Computed values

* Rb₂AgRhH₆ in P3̄m1: evGW0@r2SCAN calculated VBM–CBM gap 4.6 eV